First-principles data

With SCAN, we obtain for Au₃TaS₂Te₂ (space group Cmm2) ((010)-plane biaxial strain: -1.6%) an average volume per atom of 26 Å^3/atom.